First-principles data

HSE06 hybrid DFT run on Ga₂Ge₂S₇ (Imm2) finished: computed minimum vertical gap between the valence and conduction bands = 2.39 eV, computed fundamental gap including spin–orbit effects = 2.36 eV
r2SCAN+rVV10 run on In2AsP (I-42d) finished: net magnetic moment μ = 0.0 μB per atom
isotropic Eliashberg theory in r2SCAN run on Mg2CoB6 (Pmma), spin-orbit: if heavy finished: Tc (iso. Eliashberg, r2SCAN, incl. any SOC correction) = 0.0 K
r2SCAN meta-GGA run on CoCu₂Ga₂ (I4/mmm) finished: mass density = 8.90 g/cc, energy relative to competing phases = 40 meV/atom, cohesive energy Ec = 3.75 eV atom⁻¹, total density of states (TDOS) at EF = 0.27 per eV per atom